1. amorphous oxide of Ga and Zn in the atomic ratio 1:5, O atom (bonded to 1 Ga and 3 Zn; 2.62 Å from the defect) at an O vacancy holding one H (charge -1; as H on metal; the missing O was bonded to 4 Zn; nearest metals Zn at 1.4 Å, Zn at 1.6 Å, Zn at 1.8 Å, Zn at 2.2 Å and Zn at 3.6 Å): r2SCAN (remark: such values missed their lab check; a learned potential made the glass; metals trap two of the electrons, and in HSE06 such forms are almost never as stable as charge +1) ¹⁷O QCC (C_Q) -3.12 MHz, EFG asymmetry parameter η 0.32